Calculated properties

Crystal  Symmetry  Case  experiment  Method  Remark  Result
tetragonal copper(I) sulfide  -  -  Cu2S (P21/c): band gap = 1.2 eV (p-type)  r²SCANh  -  calculated bandgap 1.56 eV
Re7MnB16 (rhenium manganese boride)  #187  (11-22) face  -  r2SCAN meta-GGA  -  work function Φ 4.78 eV
Sc2TaS6 (scandium tantalum sulfide)  #12  (13-3) face  -  r²SCAN+D4  perhaps lowered by a distortion  surface energy γ 0.25 J/m2
Zr2Fe3Ni  P-43m  (100) surface  -  r2SCAN meta-GGA  -  surface energy γ 2.30 J/m2
In3AlO6  Pnma  -  -  HSE06 hybrid DFT  -  calculated Eg^dir 3.06 eV; calculated energy gap including spin-orbit interaction 2.97 eV; theoretical density 6.15 g/cm³; signed distance to the hull of all other phases (positive above) 67 meV/atom
Y3ZrTiSn3 intermetallic  #188  -  -  r2SCAN meta-GGA  -  largest atomic magnetic moment 1.33 μ_B; magnetisation μ0M 0.16 T; Fermi-level spin polarization magnitude 22 %; ferromagnetic stabilization energy relative to the lowest competing magnetic order 7 meV per magnetic atom
Ni6SnSb (nickel tin antimonide)  #123  -  -  r2SCAN meta-GGA  -  shear modulus 85 GPa; modulus of elasticity in tension 221 GPa
Mg5Pd6Bi  P4/mmm  -  -  r2SCAN meta-GGA  -  V/N 16.6 Å³/atom
Pd2PtCu4 intermetallic  #2  -  -  r2SCAN meta-GGA  -  B0 183 GPa
Y2O3  Pn-3m  -  Y2O3 (Ia-3): formation enthalpy = -1907 kJ/mol, or -3.953 eV/atom (298 K)  r2SCAN meta-GGA  -  ΔHf -3.37 eV atom⁻¹
Mg4TeSe3  #160  -  -  r²SCAN+rVV10  -  ΔHf -1.32 eV atom⁻¹
CaMg2F6 (calcium magnesium fluoride)  #12  (010) face  -  r2SCAN meta-GGA  -  surface energy γ 0.69 J/m2